Computed values

With r²SCAN+rVV10, we obtain for a film of trigonal Cs₂PtC₂(101̄0) on hexagonal BN(0001) a work of separation of 0.213 J/m², a shortest distance across of 3.49 Å and an interface dipole of -0.0498 eV.
Calculations on Fm-3m CsF(100) on P63mc InN(11-20) with r²SCAN+rVV10 yield a work of separation of 0.868 J/m², a shortest distance across of 2.31 Å and an interface dipole of -3.20 eV.
With r²SCAN+rVV10, we obtain for a film of wolframite InNbO₄(010) on orthorhombic BaCl₂(001) a work of separation of 0.617 J/m², a shortest distance across of 2.55 Å and an interface dipole of 0.389 eV.
Calculations on a film of cubic HoTe(100) on antiperovskite Na₃OCl(100) with r²SCAN+rVV10 (remark: this method failed a lab check: work of separation) yield a work of separation of 1.81 J/m².
Calculations on Fm-3m KF(100) on Fm-3m MgO(100) with r²SCAN+rVV10 yield a work of separation of 0.329 J/m², a shortest distance across of 2.15 Å and an interface dipole of -1.43 eV.
With r²SCAN+rVV10, we obtain for a film of cubic HfN(100) on cubic ScN(100) (remark: this method failed a lab check: work of separation) a work of separation of 4.02 J/m².
With r²SCAN+rVV10, we obtain for Pm-3m RbHgF3(100) on P63/mmc MoTe2(0001), fit 2 a work of separation of 0.532 J/m², a shortest distance across of 2.88 Å and an interface dipole of 0.925 eV.
Calculations on Fm-3m Au(111) on I4/mcm Ta2Si(101), fit 3 with r²SCAN+rVV10 yield a work of separation of 3.25 J/m², a shortest distance across of 2.42 Å and a contact potential of 1.26 eV.